Simulation summary

* HfO₂:Al (6.25 cat%) in the monoclinic P21/c phase with compensating V_O on 1.56% of sites, epitaxial constraint: polar phase (001), biaxial strain +2%, orientation of lowest energy for this phase, 1 SQS, Hf₃₀Al₂O₆₃: r2SCAN+rVV10 effective coordination number of Al 5.1, mean bond length of Al 1.919 Å, effective coordination number of Hf 6.5, mean bond length of Hf 2.116 Å, effective coordination number of O 3.3, mean bond length of O 2.105 Å
* zinc blende AlN with Zn on 12.5% of the cation sites and Si on 12.5% of the cation sites, stress-free, one quasi-random Al36Zn6Si6N48 cell: r2SCAN+rVV10 effective coordination number of Al 3.9, mean bond length of Al 1.884 Å, effective coordination number of Si 3.9, mean bond length of Si 1.768 Å, effective coordination number of Zn 3.9, mean bond length of Zn 2.012 Å
* layered hexagonal (held flat) Al0.75Sc0.25N with La on 16.7% of the cation sites, stress-free, one quasi-random Al28Sc12La8N48 cell: r2SCAN+rVV10 effective coordination number of Al 4.0, mean bond length of Al 1.964 Å, effective coordination number of La 4.6, mean bond length of La 2.376 Å, effective coordination number of Sc 4.6, mean bond length of Sc 2.132 Å
* magnesium and zirconium co-doped AlN, rocksalt phase, at 25% and 25% of the cation sites, respectively, stress-free, Al₂₄Mg₁₂Zr₁₂N₄₈ SQS supercell, one configuration: r2SCAN+rVV10 effective coordination number of Al 5.6, mean bond length of Al 2.076 Å, effective coordination number of Zr 5.8, mean bond length of Zr 2.172 Å, effective coordination number of Mg 5.8, mean bond length of Mg 2.189 Å
* Lu-doped layered hexagonal AlN (50% of cation sites, layers held flat), stress-free, Al₂₄Lu₂₄N₄₈ SQS supercell, one configuration: r2SCAN+rVV10 effective coordination number of Al 4.1, mean bond length of Al 1.986 Å, effective coordination number of Lu 4.7, mean bond length of Lu 2.216 Å, effective coordination number of N 4.1, mean bond length of N 2.080 Å
* polar orthorhombic (Pca21) ZrO2 with Al on 6.25% of the cation sites, Ge on 3.12% of the cation sites and compensating vacancies on 1.56% of the O sites, stress-free, one quasi-random Zr29Al2GeO63 cell: r2SCAN+rVV10 (remark: the polar phase is strongly distorted) effective coordination number of Al 4.9, mean bond length of Al 1.891 Å, effective coordination number of Zr 6.4, mean bond length of Zr 2.133 Å, effective coordination number of Ge 5.7, mean bond length of Ge 1.896 Å
* Al,Ti-codoped t-HfO₂ (P42/nmc) with 12.5% Al and 6.25% Ti on the cation sublattice and 3.12% of O sites vacant for charge compensation, stress-free, Hf₂₆Al₄Ti₂O₆₂ SQS supercell, one configuration: r2SCAN+rVV10 (remark: the tetragonal cell is distorted, and is tetragonal only on average) effective coordination number of Al 4.6, mean bond length of Al 1.828 Å, effective coordination number of Hf 6.5, mean bond length of Hf 2.123 Å, effective coordination number of Ti 4.8, mean bond length of Ti 1.927 Å
* P21/c ZrO₂ co-doped with 6.25% Al and 6.25% Gd on the cation sublattice, charge-compensated by vacancies on 3.12% of O sites, stress-free, Zr₂₈Al₂Gd₂O₆₂ SQS supercell, one configuration: r2SCAN+rVV10 effective coordination number of Al 5.2, mean bond length of Al 1.920 Å, effective coordination number of Zr 6.5, mean bond length of Zr 2.133 Å, effective coordination number of Gd 6.8, mean bond length of Gd 2.303 Å
* Al₀.₇₅Sc₀.₂₅N (wurtzite), Ga content 25% of cation sites, stress-free, Al₂₄Sc₁₂Ga₁₂N₄₈ SQS supercell, one configuration: r2SCAN+rVV10 effective coordination number of Al 4.0, mean bond length of Al 1.900 Å, effective coordination number of Ga 4.0, mean bond length of Ga 1.957 Å, effective coordination number of Sc 4.0, mean bond length of Sc 2.073 Å
* wurtzite Al0.67Sc0.33N with Mg on 12.5% of the cation sites and compensating vacancies on 4.17% of the N sites, stress-free, one quasi-random Al26Sc16Mg6N46 cell: r2SCAN+rVV10 effective coordination number of Al 3.9, mean bond length of Al 1.901 Å, effective coordination number of Sc 4.0, mean bond length of Sc 2.094 Å, effective coordination number of Mg 3.4, mean bond length of Mg 2.051 Å
* wurtzite AlN with Sc on 25% of the cation sites, stress-free, one quasi-random Al36Sc12N48 cell: r2SCAN+rVV10 effective coordination number of Al 4.0, mean bond length of Al 1.901 Å, effective coordination number of Sc 4.0, mean bond length of Sc 2.072 Å, effective coordination number of N 3.8, mean bond length of N 1.930 Å
* Ga-doped layered hexagonal Al₀.₇₅Sc₀.₂₅N (8.33% of cation sites, layers held flat), epitaxial constraint: wurtzite-phase (0001), biaxial strain -2%, single quasirandom configuration, Al₃₂Sc₁₂Ga₄N₄₈: r2SCAN+rVV10 effective coordination number of Al 3.2, mean bond length of Al 1.793 Å, effective coordination number of Ga 3.1, mean bond length of Ga 1.814 Å, effective coordination number of Sc 4.0, mean bond length of Sc 1.998 Å
* Y-doped layered hexagonal Al₀.₇₅Sc₀.₂₅N (2.08% of cation sites, layers held flat), stress-free, Al₃₅Sc₁₂YN₄₈ SQS supercell, one configuration: r2SCAN+rVV10 effective coordination number of Al 4.6, mean bond length of Al 1.972 Å, effective coordination number of Sc 4.8, mean bond length of Sc 2.105 Å, effective coordination number of Y 4.9, mean bond length of Y 2.195 Å
* scandium-doped AlN, rocksalt phase, doping level 58.3% of cation sites, stress-free, Sc₂₈Al₂₀N₄₈ SQS supercell, one configuration: r2SCAN+rVV10 effective coordination number of Al 5.9, mean bond length of Al 2.106 Å, effective coordination number of Sc 5.9, mean bond length of Sc 2.193 Å, effective coordination number of N 5.8, mean bond length of N 2.153 Å
* wurtzite Al0.67Sc0.33N with Ti on 8.33% of the cation sites and C on 8.33% of the anion sites, stress-free, one quasi-random Al28Sc16Ti4C4N44 cell: r2SCAN+rVV10 effective coordination number of Al 4.0, mean bond length of Al 1.915 Å, effective coordination number of Sc 4.0, mean bond length of Sc 2.091 Å, effective coordination number of Ti 4.0, mean bond length of Ti 1.964 Å
* (Ca, Si) co-doped layered hexagonal AlN with 4.17% Ca and 4.17% Si on the cation sites, layers held flat, stress-free, Al₄₄Ca₂Si₂N₄₈ SQS supercell, one configuration: r2SCAN+rVV10 effective coordination number of Al 4.6, mean bond length of Al 1.949 Å, effective coordination number of Ca 5.0, mean bond length of Ca 2.190 Å, effective coordination number of Si 4.6, mean bond length of Si 1.857 Å
* ZrO₂ in the polar orthorhombic Pca2_1 structure with Al replacing 6.25% of the cations and O vacancies on 1.56% (compensating) and 3.12% (uncompensated) of the O sites, stress-free, Zr₃₀Al₂O₆₁ SQS supercell, one configuration: r2SCAN+rVV10 effective coordination number of Al 5.0, mean bond length of Al 1.888 Å, effective coordination number of Zr 6.4, mean bond length of Zr 2.139 Å, effective coordination number of O 3.3, mean bond length of O 2.117 Å
* Ca-Hf co-doped wurtzite AlN with 16.7% Ca and 16.7% Hf on the cation sites, film orientation (0001), 0% biaxial strain, Al₃₂Ca₈Hf₈N₄₈ simulation cell, one quasi-random structure: r2SCAN+rVV10 effective coordination number of Al 3.9, mean bond length of Al 1.910 Å, effective coordination number of Ca 4.0, mean bond length of Ca 2.279 Å, effective coordination number of Hf 4.0, mean bond length of Hf 2.047 Å
* polar Pca2₁ phase of Hf₀.₅Zr₀.₅O₂ with 6.25 cat.% Al and compensating vacancies on 1.56% of O sites, film orientation (001), 0% biaxial strain, Hf₁₅Zr₁₅Al₂O₆₃ simulation cell, one quasi-random structure: r2SCAN+rVV10 effective coordination number of Al 5.0, mean bond length of Al 1.901 Å, effective coordination number of Hf 6.6, mean bond length of Hf 2.126 Å, effective coordination number of Zr 6.5, mean bond length of Zr 2.135 Å
* zinc blende AlN co-doped with 16.7% Mg and 16.7% Hf on the cation sites, stress-free, Al₃₂Mg₈Hf₈N₄₈ SQS supercell, one configuration: r2SCAN+rVV10 effective coordination number of Al 3.9, mean bond length of Al 1.904 Å, effective coordination number of Hf 4.0, mean bond length of Hf 2.037 Å, effective coordination number of Mg 4.0, mean bond length of Mg 2.067 Å
* P21/c Hf₀.₅Zr₀.₅O₂ co-doped with 3.12% La and 3.12% Al on the cation sublattice, charge-compensated by vacancies on 1.56% of O sites, stress-free, Hf₁₅Zr₁₅LaAlO₆₃ SQS supercell, one configuration: r2SCAN+rVV10 effective coordination number of Al 5.5, mean bond length of Al 1.963 Å, effective coordination number of O 3.4, mean bond length of O 2.128 Å
* (Ca, V) co-doped layered hexagonal AlN with 8.33% Ca and 4.17% V on the cation sites, layers held flat, stress-free, Al₄₂Ca₄V₂N₄₈ SQS supercell, one configuration: r2SCAN+rVV10 effective coordination number of Al 4.5, mean bond length of Al 1.952 Å, effective coordination number of Ca 4.9, mean bond length of Ca 2.232 Å, effective coordination number of V 3.8, mean bond length of V 1.850 Å
* Gd-doped layered hexagonal AlN (8.33% of cation sites, layers held flat), epitaxial constraint: wurtzite-phase (0001), biaxial strain +2%, single quasirandom configuration, Al₄₄Gd₄N₄₈: r2SCAN+rVV10 effective coordination number of Al 3.8, mean bond length of Al 1.877 Å, effective coordination number of Gd 4.6, mean bond length of Gd 2.197 Å, effective coordination number of N 3.6, mean bond length of N 1.882 Å
* hexagonal wurtzite Al₀.₆₇Sc₀.₃₃N with a cation-site Zn fraction of 8.33% and an anion-site O fraction of 8.33%, stress-free, Al₂₈Sc₁₆Zn₄N₄₄O₄ SQS supercell, one configuration: r2SCAN+rVV10 effective coordination number of Al 4.0, mean bond length of Al 1.903 Å, effective coordination number of Sc 4.1, mean bond length of Sc 2.072 Å, effective coordination number of Zn 3.8, mean bond length of Zn 2.029 Å